MgZrNi2Bi2 (Pmn2_1) / r2SCAN+rVV10 / density: 9.08 g/cm³ / energy above competing phases: 17 meV/atom / cohesive energy: 4.19 eV/atom / states at Fermi level: 0.00 per eV per atom